ordered Mg$_{0.5}$Cd$_{0.5}$S (F$\bar{4}$3m, No. 216) was studied in r2SCAN+rVV10, where its magnetization M equals 0.00 μB per atom.
Within r²SCAN, Ba$_{2}$HfOF$_{6}$ (C2/c, No. 15) is found to have a magnetization M of 0.00 μB per atom.
Within r²SCAN, barium hexafluoropalladate (BaPdF$_{6}$) (R$\bar{3}$, No. 148) is found to have a magnetization M of 0.00 μB per atom.
CrSI (Pmmn, No. 59) was studied in r2SCAN+rVV10 (remark: the magnetic order is undecided), where its magnetization M equals 1.00 μB per atom.